Computed values

C13H11Br2N2Sb (Cm) by DFT-PBEsol → lowest ω_opt(Γ) (< 0 if imaginary) 35.52 cm⁻¹, mean electronic dielectric constant ε∞ 3.352, static refractive index n(0) averaged over directions 1.831